First-principles data

At the DFT-HSE06 level, HgBe2Se3 (Cc) shows a volume of 20 A^3/atom.
At the DFT-HSE06 level, V3CaO8 (P21/m) shows a highest spin magnetic moment among all atomic sites of 0.985 μB.
At the PET-MAD-S 1.6 (machine-learned potential) level, ilmenite cadmium metastannate (-1.2% uniaxial strain along [1-100]) shows a strain energy of 1.019 meV per atom and a σ_uniaxial (tensile > 0) of -2.103 GPa.
At the DFT-HSE06 level, BAl6N6Sb (R3m) shows a calculated energy band gap of 0.0 eV.